compound & space group & system & theory & result \\
\hline
Fe$_2$I$_2$O$_4$Sr$_3$ & I4/mmm & - & SCAN+rVV10 & mean density of states in a window of roughly ±0.4 eV centred on E$_F$ 0.255 states/eV per atom; spin polarization around the Fermi energy -74.34 %; maximum local spin moment 3.571 μ_B \\
Ru3Rh2Co7 & P3m1 & - & PBEsol & mean density of states in a window of roughly ±0.4 eV centred on E$_F$ 1.135 states/eV per atom; spin polarization around the Fermi energy -13.33 %; maximum local spin moment 1.817 μ_B \\
cobalt nickel zirconium silicide (CoNiZrSi$_2$) & F222 & keeping the CoPdZrSi$_2$ lattice & PBEsol & mean density of states in a window of roughly ±0.4 eV centred on E$_F$ 0.714 states/eV per atom; spin polarization around the Fermi energy 0.09 %; maximum local spin moment 0.245 μ_B \\
barium hafnium oxide (Ba$_2$Hf$_{13}$O$_{22}$) & Cmce & - & LDA & mean density of states in a window of roughly ±0.4 eV centred on E$_F$ 0.284 states/eV per atom \\
Ba3Sc2HfO9 & P-3m1 & +0.5% biaxial strain in the (0001) plane & MVS & mean density of states in a window of roughly ±0.4 eV centred on E$_F$ 0.800 states/eV per atom \\
Zr4Te3Se5 & Pm & - & PBEsol & mean density of states in a window of roughly ±0.4 eV centred on E$_F$ 0.244 states/eV per atom \\
intermetallic CoNi$_2$Al$_8$ & P$\bar{1}$ & - & r2SCAN & mean density of states in a window of roughly ±0.4 eV centred on E$_F$ 0.346 states/eV per atom; Voigt–Reuss–Hill shear modulus 58.95 GPa; VRH-averaged elastic modulus E 147.7 GPa; Hill-averaged Poisson ratio 0.253; speed of sound (longitudinal, polycrystalline) 6.691 km/s; polycrystalline shear wave velocity 3.847 km/s \\
yttrium iridium selenide (Y$_6$IrSe$_{12}$) & R$\bar{3}$ & - & N12 & mean density of states in a window of roughly ±0.4 eV centred on E$_F$ 0.820 states/eV per atom \\
Al2SbAs & P-6m2 & - & HSE06 & mean density of states in a window of roughly ±0.4 eV centred on E$_F$ 0.258 states/eV per atom \\
elemental tin (Sn) & Cmcm & - & PBEsol & mean density of states in a window of roughly ±0.4 eV centred on E$_F$ 0.499 states/eV per atom \\
intermetallic Ta$_2$Mo$_9$ & C2/m & sheared by +1.5% between the [001] and [010] axes & LDA & mean density of states in a window of roughly ±0.4 eV centred on E$_F$ 0.536 states/eV per atom \\
intermetallic CrPd$_8$ & I4/mmm & (110)-layered antiferromagnetic order & r2SCAN & mean density of states in a window of roughly ±0.4 eV centred on E$_F$ 1.266 states/eV per atom; maximum local spin moment 3.177 μ_B \\